First-principles data

* Au2ScO4 [C2/c, No. 15]: DFT-r2SCAN number of electrons in occupied 5d states per Au atom 9.0, centroid of the occupied Au 5d PDOS (E_VBM = 0) -4.73 eV, number of electrons in occupied 3d states per Sc atom 1.1, centroid of the occupied Sc 3d PDOS (E_VBM = 0) -4.29 eV, number of electrons in occupied 2p states per O atom 4.9, centroid of the occupied O 2p PDOS (E_VBM = 0) -4.38 eV
* Rb2CrBr4Cl2 [Cmme, No. 67]: r2SCAN+U+rVV10 number of electrons in occupied 3p states per Cl atom 5.6, centroid of the occupied Cl 3p PDOS (E_VBM = 0) -1.72 eV
* TiMo2NiP4 [P-3m1, No. 164]: DFT-r2SCAN number of electrons in occupied 3p states per P atom 3.6, normalized first moment of the occupied P 3p projected density of states about E_F -4.51 eV
* quadruple perovskite BiMn7O12 [Cm, No. 8]: r2SCAN+U number of electrons in occupied 6s states per Bi atom 1.8, normalized first moment of the occupied Bi 6s projected density of states about E_F -10.11 eV, number of electrons in occupied 6p states per Bi atom 1.3, normalized first moment of the occupied Bi 6p projected density of states about E_F -5.24 eV, number of electrons in occupied 3d states per Mn atom 4.9, normalized first moment of the occupied Mn 3d projected density of states about E_F -4.61 eV
* ScZrRhIr [F-43m]: DFT-r2SCAN number of electrons in occupied 3d states per Sc atom 1.8, normalized first moment of the occupied Sc 3d projected density of states about E_F -3.08 eV, number of electrons in occupied 4d states per Zr atom 2.9, normalized first moment of the occupied Zr 4d projected density of states about E_F -3.33 eV, number of electrons in occupied 4d states per Rh atom 8.4, normalized first moment of the occupied Rh 4d projected density of states about E_F -3.07 eV
* Cs2RbAlCl6 [Fm-3m, No. 225]: r2SCAN+rVV10 number of electrons in occupied 5p states per Cs atom 6.0, centroid of the occupied Cs 5p PDOS (E_VBM = 0) -6.20 eV, number of electrons in occupied 4p states per Rb atom 6.0, centroid of the occupied Rb 4p PDOS (E_VBM = 0) -8.60 eV, number of electrons in occupied 3p states per Al atom 1.6, number of electrons in occupied 3p states per Cl atom 5.6
* C8H21NO3Se [P-1, No. 2]: r2SCAN+rVV10 number of electrons in occupied 2p states per C atom 3.1, centroid of the occupied C 2p PDOS (E_VBM = 0) -4.85 eV, number of electrons in occupied 1s states per H atom 0.7, centroid of the occupied H 1s PDOS (E_VBM = 0) -5.24 eV, number of electrons in occupied 2p states per O atom 4.9, centroid of the occupied O 2p PDOS (E_VBM = 0) -2.21 eV
* Sr2Pd2Ag [Immm, No. 71]: DFT-r2SCAN number of electrons in occupied 4d states per Pd atom 9.6, normalized first moment of the occupied Pd 4d projected density of states about E_F -2.66 eV, number of electrons in occupied 4d states per Ag atom 9.9, normalized first moment of the occupied Ag 4d projected density of states about E_F -4.91 eV
* LaIrPt [Imma, No. 74]: DFT-r2SCAN number of electrons in occupied 5d states per La atom 2.2, normalized first moment of the occupied La 5d projected density of states about E_F -3.26 eV, number of electrons in occupied 4f states per La atom 0.3, normalized first moment of the occupied La 4f projected density of states about E_F -2.31 eV, number of electrons in occupied 5d states per Ir atom 8.0, normalized first moment of the occupied Ir 5d projected density of states about E_F -2.68 eV
* Y3Cu2Al7 [R-3m, No. 166]: DFT-r2SCAN number of electrons in occupied 4d states per Y atom 2.2, normalized first moment of the occupied Y 4d projected density of states about E_F -1.96 eV, number of electrons in occupied 3d states per Cu atom 9.7, normalized first moment of the occupied Cu 3d projected density of states about E_F -3.79 eV, number of electrons in occupied 3p states per Al atom 2.4, normalized first moment of the occupied Al 3p projected density of states about E_F -3.28 eV
* YMnF5 [C2/c]: r2SCAN+U number of electrons in occupied 4d states per Y atom 0.9, centroid of the occupied Y 4d PDOS (E_VBM = 0) -4.96 eV, number of electrons in occupied 3d states per Mn atom 5.1, centroid of the occupied Mn 3d PDOS (E_VBM = 0) -1.78 eV, number of electrons in occupied 2p states per F atom 5.6, centroid of the occupied F 2p PDOS (E_VBM = 0) -4.38 eV
* K2CuP [Cmcm, No. 63]: r2SCAN+rVV10 number of electrons in occupied 3p states per K atom 6.0, centroid of the occupied K 3p PDOS (E_VBM = 0) -14.86 eV, number of electrons in occupied 3d states per Cu atom 9.8, centroid of the occupied Cu 3d PDOS (E_VBM = 0) -2.17 eV, number of electrons in occupied 3p states per P atom 4.7, centroid of the occupied P 3p PDOS (E_VBM = 0) -1.72 eV
* La2Rh4Sb3As [P-4m2, No. 115]: DFT-r2SCAN number of electrons in occupied 5d states per La atom 2.2, normalized first moment of the occupied La 5d projected density of states about E_F -2.50 eV, number of electrons in occupied 4f states per La atom 0.2, normalized first moment of the occupied La 4f projected density of states about E_F -1.82 eV, number of electrons in occupied 4d states per Rh atom 8.4, normalized first moment of the occupied Rh 4d projected density of states about E_F -2.71 eV
* Ba2CaBi2 [Ibam, No. 72]: r2SCAN+rVV10 number of electrons in occupied 5p states per Ba atom 6.0, centroid of the occupied Ba 5p PDOS (E_VBM = 0) -13.93 eV, number of electrons in occupied 6s states per Bi atom 1.8, centroid of the occupied Bi 6s PDOS (E_VBM = 0) -9.80 eV, number of electrons in occupied 6p states per Bi atom 4.9, centroid of the occupied Bi 6p PDOS (E_VBM = 0) -1.24 eV
* Sr2TiIrO6 [Fm-3m]: DFT-r2SCAN number of electrons in occupied 3d states per Ti atom 2.1, normalized first moment of the occupied Ti 3d projected density of states about E_F -4.82 eV, number of electrons in occupied 5d states per Ir atom 6.6, normalized first moment of the occupied Ir 5d projected density of states about E_F -4.00 eV, number of electrons in occupied 2p states per O atom 5.1, normalized first moment of the occupied O 2p projected density of states about E_F -4.18 eV
* Ag2TeS [P2_1, No. 4]: DFT-r2SCAN number of electrons in occupied 4d states per Ag atom 9.8, centroid of the occupied Ag 4d PDOS (E_VBM = 0) -3.97 eV, number of electrons in occupied 5s states per Te atom 1.8, centroid of the occupied Te 5s PDOS (E_VBM = 0) -11.28 eV, number of electrons in occupied 5p states per Te atom 4.2, centroid of the occupied Te 5p PDOS (E_VBM = 0) -2.96 eV